* Rb2Fe5O8 in C2: r²SCAN ρ 3.87 g/cm³, cohesive energy (E_coh) 4.74 eV per atom
* Ti2Ni5Pt in Cmcm: PBE ρ 9.74 g/cm³, energy relative to competing phases -17 meV per atom, cohesive energy (E_coh) 5.55 eV per atom, D(EF) 0.17 per eV per atom